First-principles data

Within rev-vdW-DF2//r2SCAN+rVV10, the reaction [C5H7O2]* + Mo(C6H6)2 → [C5H7O2]Mo(C6H6)* + C6H6 at a full inhibitor layer of acetylacetone (enol) (bound by Hacac → C5H7O2* + ½ H2; 2.7 per nm²) on clean W(110) surface (1.48 nm² of surface per supercell) (remark: not checked against measurements; a spectator ligand has slipped on or left its metal; a structure isn't fully relaxed) is found to have a reaction energy including product desorption, relative to the separated reactants of 0.11 eV.
the gas-phase reaction BiH2Me → BiH + CH4 was studied in transition-state theory on r2SCAN-D4//PBE0-D3(BJ) (remark: not checked against measurements; the products need a change of spin), where its log10 of the high-pressure-limit rate constant in s⁻¹ at 200 °C equals -2.7, its log10 of the high-pressure-limit rate constant in s⁻¹ at 300 °C equals 0.1 and its log10 of the high-pressure-limit rate constant in s⁻¹ at 400 °C equals 2.1.
Within PBEsol, Mo_4 on TiN(111):O, with O in all sites of the next N layer (prior to any reaction with the substrate) (remark: the same calculation in r2SCAN+rVV10 missed its lab check; an idealized termination) is found to have an energy of the heaped or upright form less the flat-lying form of -0.28 eV.
chlorine-doped SnO2 (P42/mnm) with [Cl_O] = 8.6×10²⁰ cm⁻³ (1.56% of that sublattice) (periodic dopants (q = 0, site sym. mm2), undoped r2SCAN cell, w/o SOC) was studied in TASK on r2SCAN geometries (remark: the same calculation in HSE06 missed its lab check; another form is close in energy, and other methods may prefer it), where its theoretical doping-induced band gap change between the host-like band edges equals -0.021 eV.
gaseous LaH2(OH) (name: dihydrido(hydroxo)lanthanum) was studied in CCSD(T)//ωB97X-D3(BJ) (remark: not checked against measurements), where its vertical ionization energy equals 8.59 eV, its adiabatic ionization energy (AIE) including structural rearrangement of the cation equals 6.18 eV, its vertical electron affinity (VEA) equals 0.60 eV, its adiabatic electron affinity EA_ad equals 0.69 eV and its vertical detachment energy of the anion equals 0.77 eV.
Within r2SCAN with HSE06 band edges, C incorporated on the Ti sublattice (C_Ti) in cubic perovskite SrTiO3 (at the chemical-potential limit giving the lowest formation energy, Δμ(C) = 0 eV, Δμ(Ti) = -4.99 eV (elemental references)) (remark: not checked against measurements) is found to have a defect formation energy ΔHD,q (q = +4, EF = EV) of -1.16 eV, a defect formation energy ΔHD,q (q = +3, EF = EV) of 0.00 eV, a defect formation energy ΔHD,q (q = +2, EF = EV) of 1.47 eV, a defect formation energy ΔHD,q (q = 0, EF = EV) of 2.64 eV and a ΔHf (EF = E_VBM + Eg/2) of 2.64 eV.
Decohesion at a (111) layer of interstitial nitrogen atoms in Al (Fm-3m, no. 225) (3.63 N atoms/nm² (1 per 4 primitive surface cells), charge-neutral supercell, cleaved between atomic layers 2.30 Å apart) was studied in r2SCAN (remark: not checked against measurements), where its change in relaxed work of separation per N atom (bulk-to-surface segregation energy, negative if embrittling) equals -0.48 eV, its relaxed (W_sep − W_sep,pure)/W_sep,pure equals -14.8 % and its relaxed work of separation W_sep (both surfaces combined) equals 1.61 J/m².
an m-Hf0.5Zr0.5O2 (001) slab in vacuum (P21/c, 6 cation layers) (1 × (2 N replacing 3 O) per 27 Å² on each of the two faces, Hf planes alternating with Zr planes) was studied in one-shot HSE06 on r2SCAN+rVV10 orbitals and geometries (remark: not checked against measurements), where its surface formation energy (mean of both faces, relative to the crystal and free NH3 and H2O at 0 K) equals 4.6 J/m², its energy with respect to the bulk monoclinic (P21/c) phase and isolated NH3 and H2O molecules at 0 K equals 1278.0 meV per cation, its relative energy of the parent bulk polymorph, referenced to bulk monoclinic P21/c equals 0.1 meV per cation, its net energy cost per swap of 3 O in the bare film for 2 N, supplied by NH3 with loss of H2O (negative if downhill) equals 5.105 eV and its Δ(E_vac − E_VBM) relative to the bare film (bulk VBM, mean of the two faces) equals 0.31 eV.
Within r2SCAN+rVV10, S-site-doped 2H-MoS2 (P63/mmc) with an atomic ratio As/(S + As) of 1% (3.7×10²⁰ cm⁻³) (bulk layered crystal, periodic array of neutral dopants, at the undoped r2SCAN+rVV10 lattice, site symmetry 3m) (remark: not checked against measurements) is found to have an average distance from As to its nearest neighbors of 2.542 Å, a shift of As away from its nominal lattice site of 0.19 Å and an average nearest-neighbor distance of the replaced atom in the undoped crystal of 2.405 Å.
the gas-phase ion-pair formation e⁻ + nPrCOOH → CH2C(O)OH⁻ + C2H5⁺ + e⁻ (parent molecule: butyric acid) was studied in B2GP-PLYP-D3(BJ)//ωB97X-D3(BJ) (remark: not checked against measurements), where its thermochemical onset at 0 K equals 9.90 eV.
Fe incorporated on the Si sublattice (Fe_Si) in quartz (SiO2) (P3_221, no. 154) (most favourable atomic arrangement for each defect charge) was studied in HSEsol (remark: the supercell may bias an open shell's anisotropy; not checked against measurements), where its lowest eigenvalue of the elastic dipole tensor in charge state 0 (positive for lattice expansion) equals -0.7 eV, its intermediate eigenvalue of the elastic dipole tensor in charge state 0 (positive for lattice expansion) equals 1.0 eV and its elastic dipole tensor, max. principal value (q = 0, > 0 for expansion) equals 3.8 eV.
HfI4 adsorbed on H-terminated Si(100)-(2×1), one H per surface dimer atom (surface cell area 1.18 nm², p = 10 Pa) was studied in transition-state theory on HSE06-D3(BJ)//r2SCAN+rVV10 (remark: not checked against measurements), where its log10 of the equilibrium site occupancy (fraction of sites) by the intact molecule at 250 °C, neglecting reactions equals -6.5.
interstitial H in amorphous In-Ga-Zn oxide (In:Ga:Zn = 2:3:1) (174-atom sample no. 6, Fermi level at the conduction band minimum, against ½H2) was studied in r2SCAN (remark: a learned potential made the glass; the activation energy is too high, to judge by measurements), where its E_f + Em (lowest formation energy, long-range migration barrier), q = +1 equals 0.25 eV.
Within LAK on r2SCAN geometries, an O atom (bonded to 1 In, 2 Ga and 1 Zn at 1.88 to 2.56 Å) in amorphous In-Ga-Zn oxide (In:Ga:Zn = 2:1:1) (defect-free, quenched sample 4) (remark: such values missed their lab check; a learned potential made the glass) is found to have a ¹⁷O NMR quadrupolar coupling parameter C_Q of -2.69 MHz.
Zn at the Σ5 (210)[001] symmetric tilt grain boundary in fcc Cu (one solute atom per 0.86 nm²) was studied in RPBE (remark: the same calculation in r2SCAN missed its lab check), where its energy change on moving the solute from a substitutional site in bulk Cu to the most stable segregation site equals -0.15 eV.
Within r2SCAN+rVV10, a near-interface Ge dangling bond with two Si and one Ge back-bonds at SiO2 on strain-relaxed Si0.25Ge0.75(001) (1.4 Å into the Si0.25Ge0.75 from interface 1, total charge 0, reaction: Ge• + H2O → Ge-OH + H) (remark: one path at one site in one model; the released atom ends up bonded, not free; not checked against measurements) is found to have a forward energy barrier of 1.46 eV, a reverse barrier of 0.95 eV and a ΔE = E_final − E_initial of 0.50 eV.
Within r2SCAN+rVV10, the reaction Si-O + HF → Si-F + H-O of one molecule with one Si-O bond in amorphous silicon oxycarbide with 9% C and no H (modelled as Si42C10O64) (at one 1.68 Å bond picked for a low product, with the attacked Si bonded to 3 O and 1 C, and the leaving O to 2 Si at an angle of 125° to the bond, before the molecule comes) (remark: the glass is a bond-switching model) is found to have a Bader charge on Si at the site of attack of 3.14 e and a q_Bader(leaving O) of -1.61 e.
The reaction Hf* + 4 CH3OH(g) → Hf vacancy holding 4 H + Hf(OCH3)4(g) at a top Hf atom (originally bonded to 5 O) on a-HfO2 surface, no adsorbates (periodic surface cell, 1.19 nm² in area) was studied in HSE06-D3(BJ)//r2SCAN+rVV10 (remark: r2SCAN+rVV10 missed its lab check on which materials etch; one patch of a glass that a learned potential made), where its overall reaction energy, normalised to the number of atoms removed equals -1.90 eV.
the surface reaction C2H2_ads → CHC_ads + H_ads on NiAl(110), Al/Ni termination was studied in rev-vdW-DF2 (remark: this method missed its lab check), where its forward activation barrier from the adsorbed reactant equals 1.43 eV and its TS energy vs. gas-phase reactant equals -0.72 eV.
an isolated pair of neutral Kr and Te atoms (lowest electronic state found, head-on collision, by centre-of-mass energy) was studied in scalar-relativistic PBE0 (remark: not checked against measurements), where its turning-point distance for a collision energy of 1000 eV equals 0.689 Å and its turning-point distance for a collision energy of 3000 eV equals 0.483 Å.
the reaction CCH2CH2CH(O)CHC* → CCH2CHCH(O)CHC* + H* on Ru(0001) was studied in optB88-vdW//rev-vdW-DF2 (remark: not checked against measurements), where its reaction energy with each species adsorbed separately equals 0.47 eV.
Within optB88-vdW//rev-vdW-DF2, I loss from adsorbed MoNI to give MoN* and I* on β-Mo2N(001) with Mo/N termination (remark: this method puts whole depositions too far uphill) is found to have a reaction energy with each species adsorbed separately of 0.13 eV.
Within r2SCAN+rVV10, one CO2 molecule in porous organosilica glass (SiCOH) with Me/Si = 2/3 (simulation cell: Si27C18O45H54) (most favorable site in one cell, center to nearest glass atom 2.99 Å before insertion, shortest contact after insertion 2.53 Å for O–H, no thermal motion) (remark: the glass is a bond-switching model) is found to have a net Bader charge on the molecule of -0.01 e, a greatest distance between bonded atoms of the molecule of 1.168 Å, a largest atomic displacement u_max (glass atoms only) of 0.23 Å and a distortion energy of the glass matrix of 0.02 eV.
Within HSE06+rVV10 on r2SCAN+rVV10 geometries, one Pt atom on free-standing pristine monolayer h-BN, at 6% biaxial tension (remark: not checked against measurements) is found to have a penetration barrier through the sheet from the landing site of 3.53 eV.